β-PdCu | DFT (PBE) (remark: doubtful) | density of states within about 0.2 eV of the Fermi level 0.664 states/eV per atom
antiperovskite Ti₃InC, in the Ti₃AlC lattice | DFT (PBEsol) | mean distance to the nearest neighbour 2.242 Å | mean distance from the In site to its 12 nearest neighbours 2.928 Å